{"formula": "BaSrHf2O6", "sg": "P4/mmm", "case": "+1.6% biaxial strain in the (110) plane, other dimensions held", "xc": "PBEsol", "remark": "doubtful", "orientationally averaged effective hole mass (harmonic average) [m_0]": 1.211}
{"formula": "B3 N1 P2", "sg": "Imm2, No. 44", "case": "biaxially strained by +1% in the (100) plane", "xc": "PBE", "orientationally averaged effective hole mass (harmonic average) [m_0]": 0.292}